Computed values

r2SCAN with a full core hole predicts that an O atom (of a hydroxyl; neighbours Zn at 2.03 Å (which has 5 O), In at 2.27 Å (6 O), In at 2.36 Å (5 O); H at 0.984 Å; 0.98 Å from the defect) at interstitial H (charge +1; as a hydroxyl; nearest metals Zn at 2.5 Å, Zn at 2.6 Å, Zn at 2.6 Å, In at 2.6 Å and In at 2.8 Å) in amorphous InZnO_x (In/Zn = 1/1) (remark: such values missed their lab check; a learned potential made the glass) has a defect-induced shift of the same atom's O K-edge onset of 1.64 eV and an O K-edge absorption centroid shift relative to the same atom without the defect of 1.10 eV.
RPBE//r2SCAN+rVV10 gives diamond(111), with one H on each top C atom, after replacing 9.1 H per nm² by F (0.88 nm² cell) (remark: r2SCAN+rVV10 missed its lab check on level shifts) a ΔE_vac vs. the unmodified surface (referenced to the potential deep in the slab) of 2.49 eV.